DFT results

AlSe (P63/mmc)
functional: r²SCAN+rVV10
shear modulus: 18.5 GPa
Young's modulus: 46.2 GPa
Poisson ratio: 0.25
density: 3.51 g/cm³
hydrostatic bulk modulus: 25.9 GPa
universal anisotropy index: 3.7

Y2MnIr3Si4 (P-4m2)
functional: r2SCAN
sizes of spin moments (with spin-orbit coupling, Mn): 3.29 μB

Mg4Rh5Ga (P4/mmm)
functional: r2SCAN
energy of formation: -0.56 eV/atom

TbCrTeO6 (P-31c)
functional: r²SCAN+U
distance to the next valence band of its spin: 0.00 eV

LaSF (P63/mmc)
functional: r²SCAN shifted to the HSE06 gap
onset of direct absorption at 1 per μm: 4.21 eV
computed onset above band gap: 0.29 eV
onset of direct absorption at 10 per μm: 4.28 eV
direct absorption at 589 nm: 0.00 per μm
efficiency of an ideal solar cell 0.5 μm thick by direct absorption: 0.0 %

Be4(P2S6)3 (C2/m)
functional: r²SCAN+rVV10
mean electron mass: 1.40 m_e

C15H15Hf (P63/m)
functional: r²SCAN+rVV10
nearest neighbours (C–H): 1.08 Å
nearest neighbours (Hf–C): 2.53 Å

TlCeHgTe3 (Cmcm)
functional: r²SCAN+rVV10
computed least direct gap: 0.82 eV
computed band gap with spin-orbit coupling: 0.74 eV